monoclinic ErHo5N6 (#12)
functional: r2SCAN
electron effective mass m$_n$* (density of states): 0.56 mₑ
conduction-band effective DOS at 300 K: 1.1e+19 cm⁻³
gap to the next-higher conduction band: 1.59 eV
m$_h$: 0.46 mₑ
DOS effective mass m*$_{DOS}$ (holes): 1.2 mₑ
N$_V$ (300 K): 3.1e+19 cm⁻³

TlRuH$_2$F$_8$ (C2/m)
functional: r2SCAN+rVV10
electron effective mass m$_n$* (density of states): 16 mₑ
conduction-band effective DOS at 300 K: 1.7e+21 cm⁻³
gap to the next-higher conduction band in the same spin channel: 0.01 eV
m$_h$: 2.6 mₑ
DOS effective mass m*$_{DOS}$ (holes): 7.9 mₑ
N$_V$ (300 K): 5.6e+20 cm⁻³

TlNiSbS$_3$ (P2$_1$/m)
functional: r2SCAN+rVV10
electron effective mass m$_n$* (density of states): 3.2 mₑ
conduction-band effective DOS at 300 K: 1.4e+20 cm⁻³
gap to the next-higher conduction band in the same spin channel: 0.21 eV
m$_h$: 1.6 mₑ
DOS effective mass m*$_{DOS}$ (holes): 3.0 mₑ
N$_V$ (300 K): 1.3e+20 cm⁻³

monoclinic V2PuPbO8 (#12)
functional: r2SCAN
electron effective mass m$_n$* (density of states): 16 mₑ
conduction-band effective DOS at 300 K: 1.7e+21 cm⁻³
gap to the next-higher conduction band in the same spin channel: 0.30 eV
separation between the spin-up and spin-down conduction band minima: 0.94 eV
m$_h$: 4.1 mₑ
DOS effective mass m*$_{DOS}$ (holes): 7.6 mₑ

C$_{15}$H$_{11}$Cl$_2$NOS (P$\bar{1}$)
functional: r2SCAN+rVV10
electron effective mass m$_n$* (density of states): 4.8 mₑ
conduction-band effective DOS at 300 K: 2.7e+20 cm⁻³
gap to the next-higher conduction band: 0.04 eV
m$_h$: 9.0 mₑ
DOS effective mass m*$_{DOS}$ (holes): 10 mₑ
N$_V$ (300 K): 8e+20 cm⁻³

SrCoHf2N4 (Cmcm)
functional: r2SCAN
electron effective mass m$_n$* (density of states): 1.7 mₑ
conduction-band effective DOS at 300 K: 5.6e+19 cm⁻³
gap to the next-higher conduction band in the same spin channel: 0.00 eV
m$_h$: 2.8 mₑ
DOS effective mass m*$_{DOS}$ (holes): 4.9 mₑ
N$_V$ (300 K): 2.7e+20 cm⁻³

Sr$_2$GeAsN (P2$_1$/m)
functional: r2SCAN
electron effective mass m$_n$* (density of states): 0.42 mₑ
conduction-band effective DOS at 300 K: 6.9e+18 cm⁻³
gap to the next-higher conduction band: 0.76 eV
m$_h$: 0.61 mₑ
DOS effective mass m*$_{DOS}$ (holes): 1.5 mₑ
N$_V$ (300 K): 4.5e+19 cm⁻³

CaCoO$_3$ (P2$_1$/m)
functional: r2SCAN+U
electron effective mass m$_n$* (density of states): 11 mₑ
conduction-band effective DOS at 300 K: 9.2e+20 cm⁻³
gap to the next-higher conduction band in the same spin channel: 0.02 eV
m$_h$: 5.7 mₑ
DOS effective mass m*$_{DOS}$ (holes): 16 mₑ
N$_V$ (300 K): 1.6e+21 cm⁻³

CaPH (P2$_1$/m)
functional: r2SCAN
electron effective mass m$_n$* (density of states): 0.78 mₑ
conduction-band effective DOS at 300 K: 1.7e+19 cm⁻³
gap to the next-higher conduction band: 0.00 eV
m$_h$: 0.47 mₑ
DOS effective mass m*$_{DOS}$ (holes): 0.71 mₑ
N$_V$ (300 K): 1.5e+19 cm⁻³

Li$_2$AlH$_5$ (Cmcm)
functional: r2SCAN
electron effective mass m$_n$* (density of states): 0.90 mₑ
conduction-band effective DOS at 300 K: 2.1e+19 cm⁻³
gap to the next-higher conduction band: 1.23 eV
m$_h$: 1.4 mₑ
DOS effective mass m*$_{DOS}$ (holes): 2.1 mₑ
N$_V$ (300 K): 7.4e+19 cm⁻³

Fr2RuBr6 (Fm-3m)
functional: r2SCAN+rVV10
electron effective mass m$_n$* (density of states): 9.4 mₑ
conduction-band effective DOS at 300 K: 7.2e+20 cm⁻³
gap to the next-higher conduction band in the same spin channel: 0.00 eV
separation between the spin-up and spin-down conduction band minima: 0.82 eV
m$_h$: 9.7 mₑ
DOS effective mass m*$_{DOS}$ (holes): 12 mₑ

C$_2$H$_6$N$_4$O$_4$PRb (Fdd2)
functional: r2SCAN+rVV10
electron effective mass m$_n$* (density of states): 19 mₑ
conduction-band effective DOS at 300 K: 2.1e+21 cm⁻³
gap to the next-higher conduction band: 0.00 eV
m$_h$: 19 mₑ
DOS effective mass m*$_{DOS}$ (holes): 15 mₑ
N$_V$ (300 K): 1.5e+21 cm⁻³

BaAl$_2$Se$_4$ (Cccm)
functional: r2SCAN+rVV10
electron effective mass m$_n$* (density of states): 0.57 mₑ
conduction-band effective DOS at 300 K: 1.1e+19 cm⁻³
gap to the next-higher conduction band: 0.67 eV
m$_h$: 1.1 mₑ
DOS effective mass m*$_{DOS}$ (holes): 2.8 mₑ
N$_V$ (300 K): 1.2e+20 cm⁻³

Tl$_2$Zr(AsO$_4$)$_2$ (P$\bar{3}$)
functional: r2SCAN
electron effective mass m$_n$* (density of states): 1.6 mₑ
conduction-band effective DOS at 300 K: 4.9e+19 cm⁻³
gap to the next-higher conduction band: 0.44 eV
m$_h$: 3.3 mₑ
DOS effective mass m*$_{DOS}$ (holes): 8.0 mₑ
N$_V$ (300 K): 5.7e+20 cm⁻³

C$_{11}$H$_{18}$O$_3$S$_2$ (C2)
functional: r2SCAN+rVV10
electron effective mass m$_n$* (density of states): 13 mₑ
conduction-band effective DOS at 300 K: 1.2e+21 cm⁻³
gap to the next-higher conduction band: 0.14 eV
m$_h$: 16 mₑ
DOS effective mass m*$_{DOS}$ (holes): 8.5 mₑ
N$_V$ (300 K): 6.3e+20 cm⁻³

PtSe (P42/m)
functional: r2SCAN
electron effective mass m$_n$* (density of states): 0.51 mₑ
conduction-band effective DOS at 300 K: 9.1e+18 cm⁻³
gap to the next-higher conduction band: 1.72 eV
m$_h$: 0.92 mₑ
DOS effective mass m*$_{DOS}$ (holes): 1.8 mₑ
N$_V$ (300 K): 5.9e+19 cm⁻³

K$_3$Mn$_2$Cl$_7$ (I4/mmm)
functional: r2SCAN+U+rVV10
electron effective mass m$_n$* (density of states): 8.9 mₑ
conduction-band effective DOS at 300 K: 6.6e+20 cm⁻³
gap to the next-higher conduction band in the same spin channel: 0.00 eV
m$_h$: 6.0 mₑ
DOS effective mass m*$_{DOS}$ (holes): 7.0 mₑ
N$_V$ (300 K): 4.7e+20 cm⁻³

AgGaSiSe4 (I-4)
functional: r2SCAN+rVV10
electron effective mass m$_n$* (density of states): 0.23 mₑ
conduction-band effective DOS at 300 K: 2.7e+18 cm⁻³
gap to the next-higher conduction band: 0.63 eV
m$_h$: 1.1 mₑ
DOS effective mass m*$_{DOS}$ (holes): 2.7 mₑ
N$_V$ (300 K): 1.1e+20 cm⁻³

Cs2PbI3Cl (Immm)
functional: r2SCAN+rVV10
electron effective mass m$_n$* (density of states): 1.1 mₑ
conduction-band effective DOS at 300 K: 2.9e+19 cm⁻³
gap to the next-higher conduction band: 0.32 eV
m$_h$: 0.32 mₑ
DOS effective mass m*$_{DOS}$ (holes): 0.94 mₑ
N$_V$ (300 K): 2.3e+19 cm⁻³

BaSr$_3$Sn$_2$ (Pmc2$_1$)
functional: r2SCAN
electron effective mass m$_n$* (density of states): 0.28 mₑ
conduction-band effective DOS at 300 K: 3.7e+18 cm⁻³
gap to the next-higher conduction band: 0.64 eV
m$_h$: 0.41 mₑ
DOS effective mass m*$_{DOS}$ (holes): 0.78 mₑ
N$_V$ (300 K): 1.7e+19 cm⁻³

Tl$_2$MnF$_5$·H$_2$O (Cmcm)
functional: r2SCAN+U+rVV10
electron effective mass m$_n$* (density of states): 4.7 mₑ
conduction-band effective DOS at 300 K: 2.6e+20 cm⁻³
gap to the next-higher conduction band in the same spin channel: 2.01 eV
m$_h$: 2.9 mₑ
DOS effective mass m*$_{DOS}$ (holes): 10 mₑ
N$_V$ (300 K): 8.2e+20 cm⁻³

qatranaite (CaZn$_2$(OH)$_6$·2H$_2$O)
functional: r2SCAN
electron effective mass m$_n$* (density of states): 0.47 mₑ
conduction-band effective DOS at 300 K: 8.2e+18 cm⁻³
gap to the next-higher conduction band: 1.45 eV
m$_h$: 5.3 mₑ
DOS effective mass m*$_{DOS}$ (holes): 5.1 mₑ
N$_V$ (300 K): 2.9e+20 cm⁻³

RbHgF$_4$ (C2/c)
functional: r2SCAN
electron effective mass m$_n$* (density of states): 23 mₑ
conduction-band effective DOS at 300 K: 2.9e+21 cm⁻³
gap to the next-higher conduction band in the same spin channel: 0.00 eV
m$_h$: 16 mₑ
DOS effective mass m*$_{DOS}$ (holes): 10 mₑ
N$_V$ (300 K): 8.1e+20 cm⁻³

Cs$_2$KCa$_2$Br$_7$ (I4/mmm)
functional: r2SCAN+rVV10
electron effective mass m$_n$* (density of states): 0.38 mₑ
conduction-band effective DOS at 300 K: 6e+18 cm⁻³
gap to the next-higher conduction band: 0.31 eV
m$_h$: 4.8 mₑ
DOS effective mass m*$_{DOS}$ (holes): 9.9 mₑ
N$_V$ (300 K): 7.8e+20 cm⁻³

GaAm2SbO7 (Imma)
functional: r2SCAN
electron effective mass m$_n$* (density of states): 2.9 mₑ
conduction-band effective DOS at 300 K: 1.3e+20 cm⁻³
gap to the next-higher conduction band in the same spin channel: 0.14 eV
separation between the spin-up and spin-down conduction band minima: 0.76 eV
m$_h$: 3.6 mₑ
DOS effective mass m*$_{DOS}$ (holes): 4.1 mₑ

TeSe$_2$ (C2)
functional: r2SCAN+rVV10
electron effective mass m$_n$* (density of states): 0.25 mₑ
conduction-band effective DOS at 300 K: 3.2e+18 cm⁻³
gap to the next-higher conduction band: 1.56 eV
m$_h$: 0.31 mₑ
DOS effective mass m*$_{DOS}$ (holes): 1.9 mₑ
N$_V$ (300 K): 6.4e+19 cm⁻³

FeI$_2$Br (Imm2)
functional: r2SCAN+U+rVV10
electron effective mass m$_n$* (density of states): 3.0 mₑ
conduction-band effective DOS at 300 K: 1.3e+20 cm⁻³
gap to the next-higher conduction band in the same spin channel: 0.19 eV
m$_h$: 0.77 mₑ
DOS effective mass m*$_{DOS}$ (holes): 3.4 mₑ
N$_V$ (300 K): 1.6e+20 cm⁻³

Na$_2$LiOCl (P4/mmm)
functional: r2SCAN
electron effective mass m$_n$* (density of states): 0.43 mₑ
conduction-band effective DOS at 300 K: 7e+18 cm⁻³
gap to the next-higher conduction band: 2.55 eV
m$_h$: 6.8 mₑ
DOS effective mass m*$_{DOS}$ (holes): 18 mₑ
N$_V$ (300 K): 1.9e+21 cm⁻³

LaMg$_2$CrH$_8$ (P$\bar{3}$m1)
functional: r2SCAN
electron effective mass m$_n$* (density of states): 1.3 mₑ
conduction-band effective DOS at 300 K: 3.9e+19 cm⁻³
gap to the next-higher conduction band in the same spin channel: 0.43 eV
m$_h$: 2.2 mₑ
DOS effective mass m*$_{DOS}$ (holes): 5.9 mₑ
N$_V$ (300 K): 3.6e+20 cm⁻³

ZnAlON (Pmc21)
functional: r2SCAN
electron effective mass m$_n$* (density of states): 0.28 mₑ
conduction-band effective DOS at 300 K: 3.7e+18 cm⁻³
gap to the next-higher conduction band: 2.72 eV
m$_h$: 1.1 mₑ
DOS effective mass m*$_{DOS}$ (holes): 1.3 mₑ
N$_V$ (300 K): 3.6e+19 cm⁻³

Dion–Jacobson layered perovskite RbSr$_2$Ta$_3$O$_{10}$
functional: r2SCAN
electron effective mass m$_n$* (density of states): 0.88 mₑ
conduction-band effective DOS at 300 K: 2.1e+19 cm⁻³
gap to the next-higher conduction band: 0.70 eV
m$_h$: 3.5 mₑ
DOS effective mass m*$_{DOS}$ (holes): 8.9 mₑ
N$_V$ (300 K): 6.6e+20 cm⁻³

(N2H5)(BF4) (C2/c)
functional: r2SCAN+rVV10
electron effective mass m$_n$* (density of states): 1.1 mₑ
conduction-band effective DOS at 300 K: 2.8e+19 cm⁻³
gap to the next-higher conduction band: 0.41 eV
m$_h$: 8.4 mₑ
DOS effective mass m*$_{DOS}$ (holes): 10 mₑ
N$_V$ (300 K): 8.2e+20 cm⁻³